Formula; Space group; Case; Functional; Remark; Result
C15 CaPd2; Fd-3m; r2SCAN structure; r2SCAN + Boltzmann transport with a constant mean free path; "this method missed its lab check; the bands' parts of the mean Hall coefficient nearly cancel, so unequal scattering could change even its sign"; ordinary weak-field Hall coefficient at 295 K (negative if electron-like) -1.01 ×10⁻¹⁰ m³/C
elemental thallium (Tl); P63/mmc; r2SCAN structure; r2SCAN + spin-orbit coupling + Boltzmann transport with a constant mean free path; the same calculation in r2SCAN missed its lab check; "ordinary weak-field Hall coefficient at 295 K (negative if electron-like) (field along a) -0.337 ×10⁻¹⁰ m³/C; ordinary weak-field Hall coefficient at 295 K (negative if electron-like) (field along c) -0.478 ×10⁻¹⁰ m³/C; ordinary weak-field Hall coefficient at 295 K (negative if electron-like) (averaged over directions) -0.384 ×10⁻¹⁰ m³/C"
LiPd; P-6m2; r2SCAN structure; LAK + Boltzmann transport with a constant relaxation time; "the same calculation in r2SCAN missed its lab check on Hall coefficients for a constant mean free path; so anisotropic that a polycrystal's value can lie far from the mean"; "ordinary weak-field Hall coefficient at 295 K (negative if electron-like) (field along a) -1.23 ×10⁻¹⁰ m³/C; ordinary weak-field Hall coefficient at 295 K (negative if electron-like) (field along c) -1.86 ×10⁻¹⁰ m³/C; ordinary weak-field Hall coefficient at 295 K (negative if electron-like) (averaged over directions) -1.44 ×10⁻¹⁰ m³/C"
Ca2N; R-3m; -; PBEsol + Boltzmann transport with electron-phonon scattering; "the same calculation in r2SCAN missed its lab check on Hall coefficients for a constant mean free path; without dispersion, so weakly bound layers or chains may lie too far apart; so anisotropic that a polycrystal's value can lie far from the mean"; "ordinary weak-field Hall coefficient at 295 K (negative if electron-like) (field along a) -9.93 ×10⁻¹⁰ m³/C; ordinary weak-field Hall coefficient at 295 K (negative if electron-like) (field along c) -4.60 ×10⁻¹⁰ m³/C; ordinary weak-field Hall coefficient at 295 K (negative if electron-like) (averaged over directions) -8.15 ×10⁻¹⁰ m³/C; phonon-limited Hall mobility at 295 K (from the means over directions) 75 cm²/(V s)"
TiSnSb; Fddd; r2SCAN structure, axes a < b < c; r2SCAN + spin-orbit coupling + Boltzmann transport with a constant relaxation time; "the same calculation in r2SCAN missed its lab check on Hall coefficients for a constant mean free path; the mean Hall coefficient's sign depends on the scattering that is assumed"; "ordinary weak-field Hall coefficient at 295 K (negative if electron-like) (field along a) -1.44 ×10⁻¹⁰ m³/C; ordinary weak-field Hall coefficient at 295 K (negative if electron-like) (field along b) -9.19 ×10⁻¹⁰ m³/C; ordinary weak-field Hall coefficient at 295 K (negative if electron-like) (field along c) -3.54 ×10⁻¹⁰ m³/C; ordinary weak-field Hall coefficient at 295 K (negative if electron-like) (averaged over directions) -4.72 ×10⁻¹⁰ m³/C"
pararammelsbergite (nickel diarsenide); -; r2SCAN structure, axes a < b < c; HSE06 + Boltzmann transport with a constant relaxation time; "the same calculation in r2SCAN missed its lab check on Hall coefficients for a constant mean free path; a component's sign depends on the scattering that is assumed"; "ordinary weak-field Hall coefficient at 295 K (negative if electron-like) (field along a) -12.4 ×10⁻¹⁰ m³/C; ordinary weak-field Hall coefficient at 295 K (negative if electron-like) (field along b) 7.92 ×10⁻¹⁰ m³/C; ordinary weak-field Hall coefficient at 295 K (negative if electron-like) (field along c) 1.52 ×10⁻¹⁰ m³/C; ordinary weak-field Hall coefficient at 295 K (negative if electron-like) (averaged over directions) -0.993 ×10⁻¹⁰ m³/C"
L12 Mg3In; -; r2SCAN structure; r2SCAN + spin-orbit coupling + Boltzmann transport with a constant mean free path; "the same calculation in r2SCAN missed its lab check; the mean Hall coefficient's sign depends on the scattering that is assumed"; ordinary weak-field Hall coefficient at 295 K (negative if electron-like) 0.037 ×10⁻¹⁰ m³/C
MgAu2Ga; P63/mmc; r2SCAN structure; PBEsol + Boltzmann transport with a constant relaxation time; "the same calculation in r2SCAN missed its lab check on Hall coefficients for a constant mean free path; so anisotropic that a polycrystal's value can lie far from the mean"; "ordinary weak-field Hall coefficient at 295 K (negative if electron-like) (field along a) 2.71 ×10⁻¹⁰ m³/C; ordinary weak-field Hall coefficient at 295 K (negative if electron-like) (field along c) -0.176 ×10⁻¹⁰ m³/C; ordinary weak-field Hall coefficient at 295 K (negative if electron-like) (averaged over directions) 1.75 ×10⁻¹⁰ m³/C"
ScAg4; I4/m; -; r2SCAN + Boltzmann transport with electron-phonon scattering; this method missed its lab check on Hall coefficients for a constant mean free path; "ordinary weak-field Hall coefficient at 295 K (negative if electron-like) (field along a) 1.76 ×10⁻¹⁰ m³/C; ordinary weak-field Hall coefficient at 295 K (negative if electron-like) (field along c) -0.482 ×10⁻¹⁰ m³/C; ordinary weak-field Hall coefficient at 295 K (negative if electron-like) (averaged over directions) 1.01 ×10⁻¹⁰ m³/C; phonon-limited Hall mobility at 295 K (from the means over directions) 10 cm²/(V s)"
Fe2P-type Pt2Ge; P-62m; r2SCAN structure; HSE06 + Boltzmann transport with a constant relaxation time; "the same calculation in r2SCAN missed its lab check on Hall coefficients for a constant mean free path; the mean Hall coefficient's sign depends on the scattering that is assumed"; "ordinary weak-field Hall coefficient at 295 K (negative if electron-like) (field along a) 2.51 ×10⁻¹⁰ m³/C; ordinary weak-field Hall coefficient at 295 K (negative if electron-like) (field along c) -7.36 ×10⁻¹⁰ m³/C; ordinary weak-field Hall coefficient at 295 K (negative if electron-like) (averaged over directions) -0.778 ×10⁻¹⁰ m³/C"
cubic Laves phase Al2Lu; -; r2SCAN structure; LAK + Boltzmann transport with a constant relaxation time; the same calculation in r2SCAN missed its lab check on Hall coefficients for a constant mean free path; ordinary weak-field Hall coefficient at 295 K (negative if electron-like) 3.75 ×10⁻¹⁰ m³/C
LaRh2P2; P4/nmm; r2SCAN structure; r2SCAN + spin-orbit coupling + Boltzmann transport with a constant mean free path; "the same calculation in r2SCAN missed its lab check; so anisotropic that a polycrystal's value can lie far from the mean"; "ordinary weak-field Hall coefficient at 295 K (negative if electron-like) (field along a) 5.47 ×10⁻¹⁰ m³/C; ordinary weak-field Hall coefficient at 295 K (negative if electron-like) (field along c) 4.48 ×10⁻¹⁰ m³/C; ordinary weak-field Hall coefficient at 295 K (negative if electron-like) (averaged over directions) 5.14 ×10⁻¹⁰ m³/C"
CaGa4; I4/mmm; r2SCAN structure; PBEsol + Boltzmann transport with a constant mean free path; "the same calculation in r2SCAN missed its lab check; so anisotropic that a polycrystal's value can lie far from the mean"; "ordinary weak-field Hall coefficient at 295 K (negative if electron-like) (field along a) -0.539 ×10⁻¹⁰ m³/C; ordinary weak-field Hall coefficient at 295 K (negative if electron-like) (field along c) 6.71 ×10⁻¹⁰ m³/C; ordinary weak-field Hall coefficient at 295 K (negative if electron-like) (averaged over directions) 1.88 ×10⁻¹⁰ m³/C"
cubic Laves phase NaPt2; -; r2SCAN structure; LAK + Boltzmann transport with a constant relaxation time; the same calculation in r2SCAN missed its lab check on Hall coefficients for a constant mean free path; ordinary weak-field Hall coefficient at 295 K (negative if electron-like) 2.11 ×10⁻¹⁰ m³/C
AlB2-type NbB2; P6/mmm; r2SCAN structure; LAK + Boltzmann transport with a constant mean free path; the same calculation in r2SCAN missed its lab check; "ordinary weak-field Hall coefficient at 295 K (negative if electron-like) (field along a) -1.41 ×10⁻¹⁰ m³/C; ordinary weak-field Hall coefficient at 295 K (negative if electron-like) (field along c) -0.764 ×10⁻¹⁰ m³/C; ordinary weak-field Hall coefficient at 295 K (negative if electron-like) (averaged over directions) -1.20 ×10⁻¹⁰ m³/C"
NiGa5; I4/mcm; r2SCAN structure; r2SCAN + spin-orbit coupling + Boltzmann transport with a constant relaxation time; "the same calculation in r2SCAN missed its lab check on Hall coefficients for a constant mean free path; the mean Hall coefficient's sign depends on the scattering that is assumed; so anisotropic that a polycrystal's value can lie far from the mean"; "ordinary weak-field Hall coefficient at 295 K (negative if electron-like) (field along a) 3.82 ×10⁻¹⁰ m³/C; ordinary weak-field Hall coefficient at 295 K (negative if electron-like) (field along c) 3.82 ×10⁻¹⁰ m³/C; ordinary weak-field Hall coefficient at 295 K (negative if electron-like) (averaged over directions) 3.82 ×10⁻¹⁰ m³/C"
Cu2ZnGeTe4; I-42m; r2SCAN structure; r2SCAN + Boltzmann transport with a constant mean free path; "this method missed its lab check; without dispersion, so weakly bound layers or chains may lie too far apart; its Fermi surface is small, so slight doping could change this greatly; it has a gap, or nearly one, in some functional, so may be no metal; a component's sign depends on the scattering that is assumed; the bands' parts of the mean Hall coefficient nearly cancel, so unequal scattering could change even its sign"; "ordinary weak-field Hall coefficient at 295 K (negative if electron-like) (field along a) 75.8 ×10⁻¹⁰ m³/C; ordinary weak-field Hall coefficient at 295 K (negative if electron-like) (field along c) -291 ×10⁻¹⁰ m³/C; ordinary weak-field Hall coefficient at 295 K (negative if electron-like) (averaged over directions) -46.6 ×10⁻¹⁰ m³/C"
Zr3Pd4; R-3; r2SCAN structure; r2SCAN + Boltzmann transport with a constant mean free path; "this method missed its lab check; a component's sign depends on the scattering that is assumed"; "ordinary weak-field Hall coefficient at 295 K (negative if electron-like) (field along a) 4.72 ×10⁻¹⁰ m³/C; ordinary weak-field Hall coefficient at 295 K (negative if electron-like) (field along c) 3.10 ×10⁻¹⁰ m³/C; ordinary weak-field Hall coefficient at 295 K (negative if electron-like) (averaged over directions) 4.18 ×10⁻¹⁰ m³/C"
Pt2CuIn; P4/mmm; -; PBEsol + Boltzmann transport with electron-phonon scattering; the same calculation in r2SCAN missed its lab check on Hall coefficients for a constant mean free path; "ordinary weak-field Hall coefficient at 295 K (negative if electron-like) (field along a) 2.81 ×10⁻¹⁰ m³/C; ordinary weak-field Hall coefficient at 295 K (negative if electron-like) (field along c) 8.16 ×10⁻¹⁰ m³/C; ordinary weak-field Hall coefficient at 295 K (negative if electron-like) (averaged over directions) 4.59 ×10⁻¹⁰ m³/C; phonon-limited Hall mobility at 295 K (from the means over directions) 63 cm²/(V s)"
Y3WB7; Cmcm; r2SCAN structure, axes a < c < b; HSE06 + Boltzmann transport with a constant relaxation time; the same calculation in r2SCAN missed its lab check on Hall coefficients for a constant mean free path; "ordinary weak-field Hall coefficient at 295 K (negative if electron-like) (field along a) -52.5 ×10⁻¹⁰ m³/C; ordinary weak-field Hall coefficient at 295 K (negative if electron-like) (field along b) -90.0 ×10⁻¹⁰ m³/C; ordinary weak-field Hall coefficient at 295 K (negative if electron-like) (field along c) -8.37 ×10⁻¹⁰ m³/C; ordinary weak-field Hall coefficient at 295 K (negative if electron-like) (averaged over directions) -50.3 ×10⁻¹⁰ m³/C"
Pd5TlAs; P4/mmm; r2SCAN structure; LAK + Boltzmann transport with a constant mean free path; "the same calculation in r2SCAN missed its lab check; a component's sign depends on the scattering that is assumed"; "ordinary weak-field Hall coefficient at 295 K (negative if electron-like) (field along a) 0.057 ×10⁻¹⁰ m³/C; ordinary weak-field Hall coefficient at 295 K (negative if electron-like) (field along c) 6.85 ×10⁻¹⁰ m³/C; ordinary weak-field Hall coefficient at 295 K (negative if electron-like) (averaged over directions) 2.32 ×10⁻¹⁰ m³/C"
ZrSi2-type LuGe2; -; r2SCAN structure, axes c < a < b; r2SCAN + Boltzmann transport with a constant mean free path; "this method missed its lab check; so anisotropic that a polycrystal's value can lie far from the mean"; "ordinary weak-field Hall coefficient at 295 K (negative if electron-like) (field along a) 2.43 ×10⁻¹⁰ m³/C; ordinary weak-field Hall coefficient at 295 K (negative if electron-like) (field along b) 1.15 ×10⁻¹⁰ m³/C; ordinary weak-field Hall coefficient at 295 K (negative if electron-like) (field along c) 5.23 ×10⁻¹⁰ m³/C; ordinary weak-field Hall coefficient at 295 K (negative if electron-like) (averaged over directions) 2.94 ×10⁻¹⁰ m³/C"
ZrPd2; I4/mmm; -; RPBE + Boltzmann transport with electron-phonon scattering; "the same calculation in r2SCAN missed its lab check on Hall coefficients for a constant mean free path; the lattice has imaginary phonons at 295 K in one or more functionals; so anisotropic that a polycrystal's value can lie far from the mean"; "ordinary weak-field Hall coefficient at 295 K (negative if electron-like) (field along a) -2.47 ×10⁻¹⁰ m³/C; ordinary weak-field Hall coefficient at 295 K (negative if electron-like) (field along c) 0.360 ×10⁻¹⁰ m³/C; ordinary weak-field Hall coefficient at 295 K (negative if electron-like) (averaged over directions) -1.52 ×10⁻¹⁰ m³/C; phonon-limited Hall mobility at 295 K (from the means over directions) 8.9 cm²/(V s)"
LuCuSb2; P4/nmm; r2SCAN structure; HSE06 + Boltzmann transport with a constant mean free path; "the same calculation in r2SCAN missed its lab check; the mean Hall coefficient's sign depends on the scattering that is assumed; so anisotropic that a polycrystal's value can lie far from the mean"; "ordinary weak-field Hall coefficient at 295 K (negative if electron-like) (field along a) -0.740 ×10⁻¹⁰ m³/C; ordinary weak-field Hall coefficient at 295 K (negative if electron-like) (field along c) 1.83 ×10⁻¹⁰ m³/C; ordinary weak-field Hall coefficient at 295 K (negative if electron-like) (averaged over directions) 0.118 ×10⁻¹⁰ m³/C"